hybrid DFT (HSE06) run on cubic AlSc3N4 in Pm-3m, no. 221, uniaxial strain ∥ [001]: -0.75% finished: average volume per atom = 11 Å³/atom
r2SCAN+rVV10 run on tetragonal Ni5SbTe2 in I4/mmm, no. 139, 8 GPa finished: average volume per atom = 15 Å³/atom